Calculated properties

BaSrCuO2Se in I4/mmm, +0.5% biaxial strain in the (001) plane by DFT-PBEsol (remark: without LO-TO splitting) => highest optical phonon frequency at Γ 473 1/cm